Simulation summary

TiN (Fm-3m), Be on N's site
functional: r²SCAN
QTAIM atomic charge q(Be): -0.65 e
atomic magnetic moment of beryllium: 0 Bohr magnetons
relaxation volume ΔV_rel: 5.1 Å3
minimum Be-Ti distance: 2.18 Å

Mo2C (Pbcn), vacancy-assisted Be migration, Mo-site substitution plus Mo vacancy, a < c < b cell convention
functional: r²SCAN
Bader charge on Be at the saddle point: 1.62 e
m_Be at the TS: 0.01 Bohr magnetons
defect relaxation volume in the saddle-point configuration: -10.2 Å3
nearest beryllium-carbon distance at the transition state: 1.84 Å